Computed values

Compound & Space group & Theory & Remark & Result \\
\hline
C$_3$Nb$_4$Sc$_2$Sn$_3$ & C2/c & DFT-r2SCAN & - & mean Bader basin volume (Sc) 10.3 Å³; mean Bader basin volume (Nb) 14.5 Å³; mean Bader basin volume (Sn) 26.1 Å³; mean Bader basin volume (C) 13.1 Å³ \\
Nb2CoIr9 & P4/mmm & DFT-r2SCAN & - & quadrupole coupling size (Co) 51.1 MHz; highest NQR line (Co) 10.9 MHz \\
PaRb$_3$Se$_8$ & I$\bar{4}$2m & DFT-HSE06 & - & computed band gap 2.21 eV \\
Cl$_5$FeTl & P$\bar{1}$ & r2SCAN+U+rVV10 & - & volume 29.4 Å³/atom \\
Pt$_5$Ru$_3$ & P4/mmm & DFT-r2SCAN & - & computed band gap 0.00 eV \\
C$_{12}$H$_{32}$Er$_2$O$_{22}$ & P$\bar{1}$ & r2SCAN+rVV10 & - & formation energy -1.11 eV/atom \\
ZrTiZnAl & P4mm & DFT-r2SCAN & - & states at the Fermi level 0.58 per eV per atom \\
Se$_4$TiZr & P2/m & HSE06+SOC & - & electron mass in the lightest direction 0.38 m_e; electron mass in the heaviest direction 2.1 m_e; electron density of states mass 0.77 m_e; effective density of conduction states at 300 K 1.7e+19 per cm³; hole mass 0.23 m_e; hole mass in the lightest direction 0.16 m_e \\
K3PO4·7H2O & P21 & r2SCAN shifted to the HSE06 gap & - & onset of direct absorption at 1 per μm 7.64 eV; computed onset above band gap 1.33 eV; onset of direct absorption at 10 per μm 8.16 eV; direct absorption at 589 nm 0.00 per μm; efficiency of an ideal solar cell 0.5 μm thick by direct absorption 0.0 % \\
N$_5$TbY$_4$ & I4/mmm & DFT-r2SCAN & 4f levels left out & energy above hull 0.0 meV/atom; density 6.59 g/cm³ \\
As$_2$K$_4$O$_7$ & C2/c & DFT-HSE06 & - & computed least direct gap 5.50 eV; computed band gap with spin-orbit coupling 5.48 eV \\
beta-As$_2$Cu$_2$O$_7$ & - & DFT-r2SCAN & - & mean electron effective mass 4.90 m_e \\
MgAu6Ge & I4/mmm & DFT-r2SCAN & - & mean interband ε2 from 800 to 2500 nm 46 \\
La3SbAs2 & Immm & r2SCAN+rVV10 & - & states at Fermi level with spin-orbit coupling 0.06 per eV per atom \\
Ca$_2$IrRhZn & Imm2 & DFT-r2SCAN & - & electrons per atom (filled shells, Rh 4d) 8.8; band centre from the Fermi level (filled shells, Rh 4d) -2.16 eV; electrons per atom (filled shells, Ir 5d) 8.6; band centre from the Fermi level (filled shells, Ir 5d) -2.25 eV; electrons per atom (filled shells, Zn 3d) 10; band centre from the Fermi level (filled shells, Zn 3d) -7.12 eV \\
andrémeyerite (BaFe$_2$O$_7$Si$_2$) & - & r2SCAN+U & - & formation energy -2.68 eV/atom \\